Calculated properties

formula & space group & case & method & remark & result \\
\hline
InGaZnO4 (amorphous, quench rate = 270 K/ps) & - & O atom (of a hydroxyl; neighbours Zn at 1.86 Å (which has 3 O), Zn at 1.96 Å (5 O); H at 0.983 Å; 0.98 Å from the defect) at interstitial H (charge +1; as a hydroxyl; nearest metals Zn at 2.3 Å, Zn at 2.4 Å, Ga at 2.5 Å, Ga at 2.8 Å and In at 3.2 Å) & HSE06 ΔSCF on r²SCAN geometries & a learned potential made the glass; without the cell's charged background, about 0.2 eV higher per unit of positive charge & O 1s core-level binding energy shift relative to the O average in the defect-free film 1.22 eV \\
amorphous Al2O3 capacitor with TiN(001) electrodes and 5.2 excess O atoms per nm² & - & O atom (bonded to 2 Al at 1.80 to 1.82 Å and 1 Ti at 1.91 Å; 2.5 Å from the defect's centre; 1.8 Å into the amorphous Al2O3 from the electrode's outer plane) at an O vacancy (1.9 Å into the amorphous Al2O3 from the electrode's outer plane) in a stack & PBEsol ΔSCF on r²SCAN geometries & atoms' shifts narrowly missed their lab check; one small model of the interface; the stack has a lower, rebuilt form & XPS binding-energy shift of O 1s from the same atom's defect-free value 0.47 eV; contribution of initial-state effects to the oxygen 1s XPS shift compared with the same atom without the defect 0.19 eV; final-state contribution to the O 1s core-level shift relative to the same atom without the defect 0.28 eV \\
amorphous In-Zn oxide (In:Zn = 1:3) & - & O atom (neighbours Zn at 1.96 Å (which has 4 O), In at 2.18 Å (6 O), In at 2.26 Å (6 O), In at 2.38 Å (6 O); 3.27 Å from the defect) at an O vacancy (charge 0; the missing O was bonded to 1 In and 3 Zn; nearest metals Zn at 1.8 Å, Zn at 1.8 Å, Zn at 1.8 Å, In at 2.2 Å and Zn at 3.1 Å) & HSE06 ΔSCF on r²SCAN geometries & not checked against measurements; a learned potential made the glass; includes a lasting rearrangement of the glass & O 1s core-level binding energy shift relative to the O average in the defect-free film -0.55 eV \\
a-HfO2/a-InGaZn4O7 stack & - & O atom (bonded to 2 Zn at 2.02 to 2.12 Å, 1 Hf at 2.10 Å and 1 In at 2.34 Å; 2.7 Å from the defect's centre; 1.0 Å into the amorphous InGaZn4O7 from the interface) at an O vacancy with added F (charge +1; 0.3 Å into the amorphous InGaZn4O7 from the interface) in a stack & PBEsol ΔSCF on HSE06 geometries & atoms' shifts narrowly missed their lab check; one small model of the interface & XPS binding-energy shift of O 1s from the same atom's defect-free value 0.43 eV; contribution of initial-state effects to the oxygen 1s XPS shift compared with the same atom without the defect 0.47 eV; final-state contribution to the O 1s core-level shift relative to the same atom without the defect -0.04 eV \\
0.5 ML O(3-fold hollow)/Mo(110)-(2×1) & - & O atom (in C5HF6O2; bonded to C, and to 3 Mo of the surface; one of 2 alike) of reacted hexafluoroacetylacetone (enol) (split into C5HF6O2 (on Mo) and H (on O)), adsorption density 0.89 nm⁻² & RPBE ΔSCF on r²SCAN+rVV10 geometries & not checked against measurements; other products may be lower & core-level O 1s binding-energy shift (relative to O bonded to C in gaseous Hhfac, after adding the adsorbate-free surface's work function) -1.73 eV \\
a-Al2O3/a-In3GaZn2O8 stack & - & O atom (bonded to 1 H at 1.01 Å, 1 Zn at 2.02 Å and 2 In at 2.12 to 2.41 Å; bonded to the added H; 6.6 Å into the amorphous In3GaZn2O8 from the interface) at Sn on In's site with added H (charge +2; 7.1 Å into the amorphous In3GaZn2O8 from the interface) in a stack & HSE06 ΔSCF & atoms' shifts narrowly missed their lab check; one small model of the interface & O 1s core-electron binding energy shift (ΔCEBE), zeroed at the interior average of the amorphous In3GaZn2O8 film without the defect 1.99 eV \\
amorphous phase of In-Ga-Zn-O with 5:1:6 cation stoichiometry & - & O atom (neighbours Zn at 1.95 Å (which has 4 O), Zn at 2.03 Å (4 O), Zn at 2.10 Å (4 O), In at 2.12 Å (4 O); 2.12 Å from the defect) at an O vacancy (charge +2; the missing O was bonded to 2 In and 2 Zn; nearest metals Zn at 2.0 Å, Zn at 2.4 Å, In at 2.4 Å, In at 2.7 Å and Zn at 3.0 Å) & LAK ΔSCF on r²SCAN geometries & not checked against measurements; a learned potential made the glass; without the cell's charged background, about 0.2 eV higher per unit of positive charge & O 1s core-level binding energy shift relative to the O average in the defect-free film 0.37 eV \\
amorphous In-Ga-Zn oxide (In:Ga:Zn = 3:1:1) & - & O atom (of those within 4 Å) whose 1s level changes most at an O vacancy holding one H (charge +1) & HSE06 ΔSCF on r²SCAN geometries & not checked against measurements; a learned potential made the glass; without the cell's charged background, about 0.2 eV higher per unit of positive charge; some sites include a lasting rearrangement of the glass & ΔE_B(O 1s) relative to the O average in the defect-free film (mean of 12 sites) 0.18 eV; O 1s BE shift vs. the defect-free film's O mean (lowest of 12 sites) -0.36 eV; O 1s chemical shift with respect to the average O 1s binding energy in the defect-free film, highest of 12 sites 1.10 eV \\
amorphous phase of In-Ga-Zn-O with 3:1:2 cation stoichiometry & - & O atom (neighbours Zn at 1.98 Å (which has 5 O), In at 2.06 Å (5 O), In at 2.18 Å (5 O); 3.78 Å from the defect) at an O vacancy holding one H (charge -1; as H on metal; the missing O was bonded to 3 In; nearest metals In at 1.5 Å, In at 2.2 Å, Ga at 2.5 Å, In at 2.7 Å and In at 3.5 Å) & HSE06 ΔSCF on r²SCAN geometries & not checked against measurements; a learned potential made the glass; it may ionize in a larger cell; metals trap two of the electrons, and in HSE06 such forms are almost never as stable as charge +1; includes a lasting rearrangement of the glass; without the cell's charged background, about 0.2 eV higher per unit of positive charge & O 1s core-level binding energy shift relative to the O average in the defect-free film -0.93 eV \\
a-SiO2 (4.1 OH/nm²) & - & O atom (in C3H9HfNO; bonded to H and Hf) of the adsorbed product of the step (O)2Hf(NEtMe)2* + H2O → (O)2Hf(NEtMe)(OH)* + HNEtMe (earlier: Hf(NEtMe)4 binds at O-H and loses NEtMe as HNEtMe, then the grafted group loses NEtMe as HNEtMe to another O-H), adsorption density 0.69 nm⁻² & PBEsol ΔSCF on r²SCAN+rVV10 geometries & not checked against measurements; one small patch, and a learned potential made the glass; the surface is metastable, as it has a lower form; the product may have lower forms & ΔBE(O 1s) vs. gas-phase H2O (reference O bonded to 2 H) -2.52 eV \\
bare (111)-oriented platinum surface & - & O atom (in Cl2MoO; bonded to Mo) of the adsorbed product of the step MoO2Cl2 → MoOCl2* + O*, adsorption density 0.94 nm⁻² & PBEsol ΔSCF on r²SCAN+rVV10 geometries & not checked against measurements; the program warned about the relaxation's electronic state; the product may have lower forms & ΔBE(O 1s) vs. O bonded to Mo in MoO2Cl2(g) (adsorbate-free surface work function Φ added) -2.37 eV \\
(0001) face of ruthenium with 25% of its hcp hollows filled by oxygen in a 2×2 superstructure & - & O atom (in OS; bonded to S, and to Ru of the surface) of reacted SOCl2 (split into OS (on Ru) and 2 × Cl (on Ru)), adsorption density 0.99 nm⁻² & RPBE ΔSCF on r²SCAN+rVV10 geometries & not checked against measurements; other products may be lower & ΔBE(O 1s) vs. O bonded to S in SOCl2(g) (adsorbate-free surface work function Φ added) -4.02 eV \\
wurtzite GaN & P63mc & F on N's site next to O on N's site, charge +1, atom: O with 4 Ga at 1.95 to 2.11 Å, part of the defect & HSE06 ΔSCF on r²SCAN geometries & such values missed their lab check & ΔE_B(O 1s) relative to O_N (q = +1) -0.54 eV \\
layer of (100)-oriented o-Hf0.5Zr0.5O2 with an amorphous SiO2 underlayer & - & O atom (bonded to 2 Zr at 2.02 to 2.23 Å and 1 Hf at 2.11 Å; 3.0 Å from the defect's centre; 1.8 Å into the orthorhombic Hf0.5Zr0.5O2 from the interface) at an O vacancy (charge 0; 0.3 Å into the orthorhombic Hf0.5Zr0.5O2 from the interface) in a stack & HSE06 ΔSCF & atoms' shifts narrowly missed their lab check; one small model of the interface; the alloy is an ordered stand-in & XPS binding-energy shift of O 1s from the same atom's defect-free value -0.03 eV \\
a-In-Ga-O (cation ratio In:Ga = 1:1) & - & O atom (neighbours Ga at 1.95 Å (which has 5 O), In at 2.08 Å (5 O), In at 2.27 Å (6 O), In at 2.39 Å (6 O)), defect-free, melt-quenched sample 2 & r²SCAN ΔSCF & not checked against measurements; a learned potential made the glass & O 1s core-level binding energy shift relative to the O average in the defect-free film 0.46 eV \\
amorphous phase of In-Ga-Zn-O with 1:3:2 cation stoichiometry & - & O atom (neighbours Ga at 1.81 Å (which has 4 O), In at 2.11 Å (5 O), In at 2.34 Å (5 O); 2.06 Å from the defect) at an O vacancy (charge +2; the missing O was bonded to 1 In, 1 Ga and 1 Zn; nearest metals Zn at 1.7 Å, Ga at 2.0 Å, In at 2.3 Å, Ga at 2.6 Å and Ga at 2.8 Å) & r²SCAN ΔSCF & not checked against measurements; a learned potential made the glass; without the cell's charged background, about 0.2 eV higher per unit of positive charge & O 1s core-level binding energy shift relative to the O average in the defect-free film 0.39 eV \\
amorphous HfO2 on amorphous InGaZnO4 & - & O atom (bonded to 1 Ga at 1.81 Å, 1 Zn at 1.98 Å and 1 In at 2.11 Å; 6.5 Å into the amorphous InGaZnO4 from the interface) in a stack & r²SCAN ΔSCF on HSE06 geometries & atoms' shifts narrowly missed their lab check; one small model of the interface & ΔE_B(O 1s) referenced to the average line position inside the a-InGaZnO4 layer 0.19 eV \\
a-In-Zn-O (cation ratio In:Zn = 2:1) & - & O atom (neighbours Zn at 1.93 Å (which has 4 O), In at 2.18 Å (5 O), In at 2.22 Å (5 O), In at 2.44 Å (6 O); 2.55 Å from the defect) at interstitial H (charge -1; as H on metal; nearest metals In at 1.9 Å, In at 2.1 Å, In at 3.6 Å, In at 3.7 Å and In at 3.8 Å) & r²SCAN ΔSCF & not checked against measurements; a learned potential made the glass; usually not the lowest form at this charge; without the cell's charged background, about 0.2 eV higher per unit of positive charge & O 1s core-level binding energy shift relative to the O average in the defect-free film -0.51 eV \\
amorphous ZrO2 on amorphous Al2O3 & - & O atom (bonded to 1 Al at 1.88 Å and 2 Zr at 2.05 to 2.14 Å; 2.8 Å from the defect's centre; 1.7 Å into the amorphous ZrO2 from the interface) at an O vacancy (charge +2; 3.1 Å into the amorphous ZrO2 from the interface) in a stack & HSE06 ΔSCF & atoms' shifts narrowly missed their lab check; one small model of the interface; includes a wider rearrangement of the stack & XPS binding-energy shift of O 1s from the same atom's defect-free value 0.82 eV \\
clean cubic TaN(100) in a distorted geometry & - & O atom (in OH; bonded to H, and to Ta of the surface) of reacted H2O (split into OH (on Ta) and H (on N)), adsorption density 0.65 nm⁻² & r²SCAN ΔSCF on r²SCAN+rVV10 geometries & not checked against measurements; the thin slab distorts; the surface is metastable, as it has a lower form; the slab is probably too thin, so it may be 0.4 eV off; other products may be lower & O 1s CLS relative to O coordinated to 2 H in an isolated H2O molecule, with the pre-adsorption surface work function added -5.07 eV; O 1s BE shift due to initial-state effects, relative to O with bonds to 2 H in H2O vapor, with the adsorbate-free surface's WF added -0.57 eV; final-state (FS) term of the O 1s CLS (ref. O bound to 2 H in H2O gas, adsorbate-free surface WF added) -4.50 eV \\
clean monoclinic HfO2(-111) slab & - & O atom (bonded to C, and to Hf of the surface; one of 2 alike) of intact adsorbed CO2, adsorption density 0.76 nm⁻² & r²SCAN ΔSCF on r²SCAN+rVV10 geometries & not checked against measurements & O 1s binding energy shift relative to O bonded to C in gas-phase CO2 -4.72 eV; ΔBE_initial(O 1s) vs. O bonded to C in CO2(g) -2.04 eV; final-state contribution to the O 1s core-level shift relative to O bonded to C in gas-phase CO2 -2.68 eV \\
Al2O3/As-terminated GaAs(001) & - & O atom (bonded to 3 Al at 1.71 to 1.91 Å; 1.9 Å into the amorphous Al2O3 from the interface) in a stack & r²SCAN ΔSCF on HSE06 geometries & atoms' shifts narrowly missed their lab check; one small model of the interface & ΔE_B(O 1s) referenced to the average line position inside the a-Al2O3 layer -0.56 eV \\
Cl-terminated Si(100)-(2×1) (one Cl per dimer atom) & - & O atom (in C4H12HfO4; bonded to C and Hf; one of 2 alike) of reacted Hf(OMe)4 (turned into C4H12Cl2HfO4 (with Cl2 from the slab, on Si)), adsorption density 0.85 nm⁻² & HSE06 ΔSCF on r²SCAN+rVV10 geometries & not checked against measurements; other products may be lower & O 1s BE shift (ref. O bound to C and Hf in Hf(OMe)4 vapor) -0.34 eV \\
a-In-Zn-O (cation ratio In:Zn = 5:1) & - & O atom (neighbours Zn at 2.03 Å (which has 4 O), In at 2.15 Å (5 O), In at 2.28 Å (5 O), In at 2.32 Å (5 O); 2.6 Å from the defect) at an O vacancy (charge +2; the missing O was bonded to 4 In and 1 Zn; nearest metals Zn at 2.2 Å, In at 2.5 Å, In at 2.6 Å, In at 2.7 Å and In at 2.8 Å) & r²SCAN ΔSCF & not checked against measurements; a learned potential made the glass; without the cell's charged background, about 0.2 eV higher per unit of positive charge & O 1s core-level binding energy shift relative to the O average in the defect-free film 0.35 eV \\